DFT results

According to transition-state theory on rev-vdW-DF2//r²SCAN+rVV10, the reaction C6H15Si* + H2O → C6H16OSi + H* at a full inhibitor layer of butyl(dimethylamino)dimethylsilane (bound by SiMe2(nBu)(NMe2) + H* → SiC6H15* + C2H7N; 2.1 per nm²) on amorphous SiO2 surface with an OH density of 4.1 nm⁻² (1.45 nm² cell, gas at 10 Pa) (remark: r2SCAN+rVV10 missed its lab check on layers' densities and losses; a higher saddle may lie on the way; one patch of a glass that a learned potential made; the slab has a lower form) has a Arrhenius activation energy of the reaction from the adsorbed state (250 °C) of 1.32 eV, a log10 of the rate constant of the reaction from the adsorbed state in s⁻¹ (250 °C) of -0.4, a log10 of the reverse rate constant in s⁻¹ (250 °C) of 0.6 and a log10 of the reaction probability per collision (250 °C) of -14.0.